DFT results

| Compound | Symmetry | System | Functional | Remark | Formation energy [eV/atom] |
|---|---|---|---|---|---|
| orthorhombic Lu3ScIn2F14 | Imm2 | - | SevenNet-0 (machine-learned potential) | - | -3.61 |
| ErAu4 | I4/m | - | PET-OMat-S (machine-learned potential) | - | -0.62 |
| hexagonal SrPdIn | P-62m | - | DFT (LDA) | doubtful: it includes the strain energy of another functional's geometry | -0.64 |
| monoclinic ZnSnAsSb | Cc | - | DFT-HSE06 | - | -0.18 |
| hexagonal RhCo3 | P63/mmc | - | MS-PBEl | doubtful: it includes the strain energy of another functional's geometry | 0.01 |
| Hf4MoWSi4 | P4/m | - | DFT-HSE06 | - | -0.81 |
| monoclinic In7GaSe5S3 | Pm | - | HSE06+D3(BJ) | doubtful: it includes the strain energy of another functional's geometry | -0.63 |
| rhombohedral scandium iodide | R-3 | two-dimensional crystal, 1-layer | DFT (LDA) | doubtful: it includes the strain energy of another functional's geometry | -1.67 |
| cubic TaMnCo2 | Fm-3m | - | DFT-HSE06 | doubtful: it includes the strain energy of another functional's geometry | -0.34 |
| Ag2ZnSnS4 | I-42m | - | DFT (LDA) | - | -0.44 |
| triclinic Li3Hg2In3Se3S5 | P1 | - | DFT (LDA) | doubtful: it includes the strain energy of another functional's geometry | -0.77 |
| HfTaSi | I4/mmm | - | vdW-DF-cx | - | -0.68 |
| orthorhombic RbKZnGe | Amm2 | - | DFT-PBEsol | - | -0.10 |
| Zr3Ta2AlC2 | P3m1 | - | DFT (LDA) | doubtful: it includes the strain energy of another functional's geometry | -0.51 |
| monoclinic Cs2TlSb | P21/m | - | MS0 | doubtful: it includes the strain energy of another functional's geometry | -0.39 |
| Be8Se5O3 | Cm | - | DFT-r2SCAN | - | -1.39 |